a-Si3N4 with 4.3 NH2/nm² and 4.3 NH/nm², etch step (*N)2(*NH)SiF + H2O(g) → (*N)2SiF(OH)···*NH2 (H2O adding across the Si-N back bond (to *NH)), at the reacting Si, whose initial neighbours F, N, N and N sit at 1.61, 1.70, 1.78 and 1.82 Å, lateral cell area 1.16 nm² / r2SCAN+rVV10 (remark: this method missed its lab check on barriers; its edge-sharing tetrahedra may be unusually reactive; one patch of a glass that a learned potential made; one site of one small amorphous model; the surface is metastable, as it has a lower form) / activation barrier (from the adsorbed state) 2.25 eV / transition-state energy (relative to the separated reactants) 1.54 eV
zinc-blende-type AlN alloyed with Mg and V at cation fractions of 25% and 12.5%, respectively, σ = 0, single SQS configuration, Al30Mg12V6N48 / DFT (LDA) (remark: not checked against measurements) / energy relative to the wurtzite phase 59.4 meV per formula unit
vacuum-separated Hf0.5Zr0.5O2 (101) slab containing 3 cation layers and constructed from the monoclinic structure (space group P21/c), alternating Hf/Zr atomic layers, clean surfaces / PBEsol on r2SCAN+rVV10 geometries (remark: not checked against measurements; the film left that phase as it relaxed, and what it became depends on the search) / magnitude of the difference between its faces' vacuum levels 0.10 eV
N diffusion along the Σ5 twist grain boundary on the (001) plane of fcc Ir / DFT-r2SCAN (remark: this method missed its lab check) / activation energy including any defect formation (along [310]) 1.78 eV / activation energy including any defect formation (along [-130]) 1.78 eV / activation energy in the easiest direction minus the bulk's -0.48 eV / activation energy in the easiest direction minus the bulk's, plus the segregation energy -2.05 eV
rutile TiO2 with 2 La for Ti and 1 O vacancy in 16 formula units, lowest arrangement found, stress-free, space group P1, the ideal rutile cell's axes a ≤ b / r2SCAN+rVV10 (remark: not checked against measurements; the rutile cell is partly reconstructed; the rutile cell can't hold a distortion that may lower it; another form of the cell is lower in this method; the cell is polar, so this may be a frozen ferroelectric's response; undoped rutile TiO2 comes out much too soft; includes local shifts around the defects) / ionic polarization from formal charges 8.9 μC/cm²
(Mg, Sb) co-doped anatase TiO2 (1 Mg_Ti + 2 Sb_Ti in 16 f.u.), most favorable arrangement found, C2 symmetry, no external stress, a ≤ b in the ideal anatase frame / PBEsol on r2SCAN+rVV10 geometries (remark: not checked against measurements) / mean Born effective charge of Sb along a 5.93 e / mean Born effective charge of Sb along b 5.93 e / mean Born effective charge of Sb along c 4.83 e / mean Born effective charge of Ti along a 6.07 e / mean Born effective charge of Ti along b 6.07 e / mean Born effective charge of Ti along c 5.51 e
an adatom of Ni on the S face on free-standing monolayer WSSe (Janus 2H) / r2SCAN+rVV10 (remark: such values missed their lab check) / transition level above valence band (+1/0) 0.04 eV / transition level below conduction band (+1/0) 1.81 eV / transition level relative to the vacuum level (+1/0) -5.63 eV
SnF4 surface with (001) orientation, ligand transfer F* + Sn(acac)2 → acac* + SnF(acac), which hands acac to a top Sn atom (originally bonded to 6 F), in-plane supercell area: 1.65 nm2 / ωB97M-V//r2SCAN+rVV10 (remark: r2SCAN+rVV10 missed its lab check on barriers; a higher saddle may lie on the way; the saddle covers only a later part of the step; the saddle covers only part of the step) / reverse barrier (from the adsorbed products) 0.15 eV
SiO2 on Si0.75Ge0.25(001) strained to Si, Si dangling bond (backed by two Si and one Ge, a model of the Pb1 centre) near the interface, 1.0 Å into the Si0.75Ge0.25 from interface 1, total charge +1, reaction: Si-F → bare Si + F in a nearby bond / HISS (remark: one path at one site in one model; the bonds that change differ from those named; the products have a lower arrangement; not checked against measurements) / energy of the final state relative to the neutral passivated site alone and a hole at the valence edge of Si0.75Ge0.25 2.25 eV
Rh(acac)(CO)2 on B-covered Rh(211) at 11.2 B per nm², 1.78 nm² cell, acac: acetylacetonate / RPBE//rev-vdW-DF2 (remark: the same calculation in rev-vdW-DF2 missed its lab check on clean surfaces; the surface itself rearranges; an adsorbed state may be short-lived; it binds differently on the clean surface) / change in adsorption energy from the clean surface (positive if weaker) 0.50 eV
(001)-oriented ferroelectric PbZr0.5Ti0.5O3 film (P4mm) sandwiched between short-circuited TiN(001) electrodes, 17 cation planes thick, ending in PbO, ordered alloy, rock-salt TiN strained to fit the film, abrupt single-domain model / RPBE on r2SCAN+rVV10 geometries (remark: the same calculation in HSE06 missed its lab check; the electrode is strained by up to 5.5%; sensitive to spin; a band edge is near the Fermi level in r2SCAN+rVV10, so carriers may spill into the film; electrons in the film probably pin an interface's barrier) / electron barrier (interface that the polarization points away from) 0.02 eV / electron barrier (interface that the polarization points toward) 0.45 eV / hole barrier (interface that the polarization points away from) 2.46 eV / hole barrier (interface that the polarization points toward) 2.03 eV
bare rutile SnO2(110), ordered monolayer of the alcohol C4H10O (R-OH → RO* + H*, R = butyl, H* on a surface anion), Γ = 4.66 molecules nm⁻², 2/cell / rev-vdW-DF2 (remark: sensitive to the slab's thickness; protons moved, so the layer isn't quite the equation's product) / number of gauche bonds in the tails 0 per cell / mean number of bonds to the surface 1 per molecule / mean bond length from the molecule's O to the surface's Sn 2.17 Å
amorphous multicomponent oxide with In, Ga and Zn cations in a mole ratio of 3:1:2, O atom (bonded to 3 In and 1 Zn; 3.83 Å from the defect) at an O vacancy with one H 2.8 Å away (charge -1; as H on metal; the missing O was bonded to 1 In, 1 Ga and 2 Zn; the metals nearest to the vacant site are Ga at 1.5 Å, In at 1.8 Å, Zn at 2.7 Å, Zn at 2.9 Å and Zn at 3.0 Å) / DFT-r2SCAN (remark: such values missed their lab check; a learned potential made the glass; it may ionize in a larger cell; metals trap two of the electrons, and in HSE06 such forms are almost never as stable as charge +1) / quadrupole coupling C_Q of ¹⁷O 3.77 MHz / field-gradient asymmetry η 0.84
clean Cu(111) surface, band of the symmetric C-H stretch of CH3 bonded to N (2 modes per cell) at the reacting site after the step SiMe3(NMe2) → SiMe3* + NMe2*, slab model with a cell area of 0.9 nm² / r2SCAN+rVV10 (remark: such values missed their lab check in r2SCAN+rVV10; the product may have lower forms) / harmonic wavenumber (intensity-weighted mean) 2893 cm-1 / anharmonic wavenumber (Morse estimate) 2741 cm-1 / harmonic wavenumber with D in place of H 2081 cm-1
TaCl4(NH3) + Cl channel of gas-phase TaCl5(NH3) dissociation / CCSD(T)//ωB97X-D3(BJ) (remark: not checked against measurements) / bond dissociation energy at 0 K 3.75 eV
vacuum-separated Hf0.5Zr0.5O2 (001) slab containing 6 cation planes and constructed from the non-centrosymmetric orthorhombic structure (space group Pca2_1), polar along c, Hf and Zr alternating plane by plane, 1×2 supercell, 2 OH⁻ added to the positive end and 2 H⁺ added to the negative end of the polarization, 2 Sc replacing Hf and 1 missing O per 53 Å² cell, dopants placed in the outermost cation layer at the negative end / r2SCAN+rVV10 (remark: not checked against measurements) / mean effective coordination number of Sc 4.85 / mean bond length of Sc 2.060 Å / mean Bader charge of Sc 2.08 e / shortest distance from Sc to Sc 3.72 Å / shortest distance from Sc to O vacancy 2.27 Å / mean change in the bond vectors far from the dopants 0.01 Å